Calculated properties

Compound; Case; Method; Remark; Result
F on O's site in a stack of amorphous HfO2 between TiN(001) electrodes with 5.2 more O per nm²; 1.9 Å from the electrode's outer plane at interface 1, at a site bonded to 1 Hf + 1 Ti, 8.6×10¹³ per cm²; r²SCAN; one site in one model; "number of Bader electrons that the electrode gains from the defect 0.28; length of the F atom's shortest bond, to Ti 1.92 Å; Bader charge of the F atom -0.75 e"
oxygen vacancy in TiN(001)/a-ZrO2/TiN(001) stack with 5.2 extra O atoms per nm²; mixed Ti/Zr site (1 Ti, 2 Zr), 2.0 Å from the electrode's outermost plane at interface 2, 8.6×10¹³ cm⁻²; LAK; "one site in one model; the defect moves or rebonds away from this site; includes another atom's leaving its site"; number of Bader electrons that the electrode gains from the defect 1.02
O vacancy in a stack of orthorhombic Hf0.5Zr0.5O2 between W(001) electrodes with 6.0 more O per nm²; mixed Hf/W site (1 Hf, 2 W), 1.4 Å from the electrode's outermost plane at interface 2, 7.5×10¹³ cm⁻²; HSE; "one site in one model; the defect moves or rebonds away from this site; includes another atom's leaving its site"; number of Bader electrons that the electrode gains from the defect 0.88
O_i in the Mo(110)-electrode/amorphous Al2O3/Mo(110)-electrode stack with 6.2 nm⁻² of excess O; 1.4 angstrom from the electrode's outer atomic plane at interface no. 1, 8.9×10¹³ per square centimetre; r²SCAN; "one site in one model; the defect moves or rebonds away from this site"; "number of Bader electrons that the electrode gains from the defect -1.00; length of the O atom's shortest bond, to Al 1.82 Å; Bader charge of the O atom -1.37 e"
Cl substituting for O in an orthorhombic Hf0.5Zr0.5O2 stack between TiN(111) electrodes with 5.6 nm⁻² excess O; mixed Ti/Zr site (3 Ti, 1 Zr), 1.6 Å from the electrode's outermost plane at interface 2, 6.3×10¹³ cm⁻²; LAK; one site in one model; "number of Bader electrons that the electrode gains from the defect 0.49; Bader charge of the Cl atom -0.84 e"
O-vacancy defect in a sandwich of W(110), amorphous Al2O3 and W(110); 7.2 angstrom from the electrode's outer atomic plane at interface no. 1, inside non-crystalline Al2O3, bonding partners 3 Al, 8.8×10¹³ per square centimetre; LAK; "one site in one model; unstable Bader basins"; number of Bader electrons that the electrode gains from the defect -0.03
interstitial N in a stack of monoclinic HfO2(010) between W(110) electrodes with 5.6 more O per nm²; 1.7 angstrom from the electrode's outer atomic plane at interface no. 1, 9.4×10¹³ per square centimetre; HSE; "one site in one model; the defect moves or rebonds away from this site"; "number of Bader electrons that the electrode gains from the defect -1.32; Bader charge of the N atom -1.58 e"
O vacancy in a sandwich of monoclinic HfO2(010) between Mo(110) electrodes; mixed Hf/Mo site (2 Hf, 1 Mo), 2.2 Å from the electrode's outermost plane at interface 2, 9.4×10¹³ cm⁻²; LAK; one site in one model; number of Bader electrons that the electrode gains from the defect 0.79